Simulation summary

glassy SnO<sub>2</sub>, one Ne atom, at one cell's bottleneck, in a ring of 5 Sn and 5 O atoms, centred 1.67 Å from the nearest atom of the undisturbed glass, closest contact Ne to O 2.22 Å, at the transition state; r²SCAN+rVV10 (remark: a learned potential made the glass); q<sub>Bader</sub>(Ne): -0.06 e; Δr<sub>max</sub> of the host atoms: 0.58 Å; distortion energy of the glass matrix: 0.74 eV
non-crystalline In<sub>2</sub>O<sub>3</sub>, In atom (bonded to 6 O; 2.03 Å from the defect) at an O vacancy (charge +2; the missing O was bonded to 3 In; nearest metals In at 2.0 Å, In at 2.1 Å, In at 2.2 Å, In at 3.4 Å and In at 3.6 Å); DFT-r2SCAN (remark: not checked against measurements; a learned potential made the glass; without the cell's charged background, about 0.2 eV higher per unit of positive charge; with the core hole its sign may differ); In 1s XPS binding energy shift (initial-state approximation) referenced to the mean of all In sites in the defect-free film: 0.17 eV; In 1s BE shift (initial state only, same atom, defective minus pristine): 0.14 eV